DFT results

PBE predicts that Sn2Si3CGe4 in R3m (+1.5% biaxial strain in the (0001) plane) has a lattice parameter a of 4.024 angstrom, a lattice parameter c of 48.81 angstrom, a crystallographic density Dx of 4.542 g/cm^3, an average nearest-neighbor distance ⟨dNN⟩ of 2.380 angstrom, a smallest first-neighbour distance of carbon of 2.210 angstrom and a maximum first-shell bond length around carbon of 2.405 angstrom. PBE+D3(BJ) gives monoclinic TaInAs₂Cl₂ in Pm, #6 ((001) in-plane biaxial strain of +0.8%) a lattice parameter a of 6.046 angstrom, a unit-cell edge length b of 3.646 angstrom, a lattice parameter c of 7.085 angstrom, a crystallographic density Dx of 5.507 g/cm^3, an average nearest-neighbor distance ⟨dNN⟩ of 2.549 angstrom and a smallest first-neighbour distance of arsenic of 2.469 angstrom. r2SCAN gives cubic potassium cadmium iodide KCdI₃ in Pm3̄m, #221 (at 4 gigapascals) a lattice parameter a of 5.687 angstrom, a crystallographic density Dx of 4.806 g/cm^3, an average nearest-neighbor distance ⟨dNN⟩ of 3.079 angstrom, a smallest first-neighbour distance of cadmium of 2.843 angstrom, a maximum first-shell bond length around cadmium of 2.843 angstrom and a volume change of -12.32 %. PBEsol gives cubic perovskite calcium titanate a lattice parameter a of 3.849 angstrom, a crystallographic density Dx of 3.960 g/cm^3, an average nearest-neighbor distance ⟨dNN⟩ of 2.084 angstrom, a smallest first-neighbour distance of titanium of 1.924 angstrom and a maximum first-shell bond length around titanium of 1.924 angstrom. Measurements on it find a = 3.897 Å (cubic perovskite). Measurements on CaTiO3 (perovskite, Pnma) find a density of 4020 kg/m³. PBE gives monoclinic intermetallic Mn₁₁In₄Sn in P2/m, #10 a lattice parameter a of 5.632 angstrom, a unit-cell edge length b of 3.968 angstrom, a lattice parameter c of 11.37 angstrom and an interaxial angle β in the conventional cell of 94.20 degrees. PBEsol gives SiO2 in Fddd (+1.2% uniaxial strain along [001]) a lattice parameter a of 4.715 angstrom, a unit-cell edge length b of 9.439 angstrom, a lattice parameter c of 14.98 angstrom, a crystallographic density Dx of 2.395 g/cm^3, an average nearest-neighbor distance ⟨dNN⟩ of 1.617 angstrom and a smallest first-neighbour distance of oxygen of 1.612 angstrom. As measured, unstrained SiO2 (amorphous, fused quartz fiber) has a density of 2.2 g/cm³. rev-vdW-DF2 gives Nb3MoSe8 in Pmm2 (+3% biaxial strain in the (010) plane) a lattice parameter a of 3.519 angstrom, a unit-cell edge length b of 12.60 angstrom, a lattice parameter c of 6.100 angstrom, a crystallographic density Dx of 6.177 g/cm^3, an average nearest-neighbor distance ⟨dNN⟩ of 2.601 angstrom and a smallest first-neighbour distance of molybdenum of 2.574 angstrom. r2SCAN predicts that tetragonal lead zirconium oxide Pb₃Zr₂O₇ in I4/mmm, #139 (at 6 gigapascals) has a lattice parameter a of 4.104 angstrom, a lattice parameter c of 20.79 angstrom, a crystallographic density Dx of 8.689 g/cm^3, an average nearest-neighbor distance ⟨dNN⟩ of 2.171 angstrom, a smallest first-neighbour distance of zirconium of 2.053 angstrom and a maximum first-shell bond length around zirconium of 2.107 angstrom.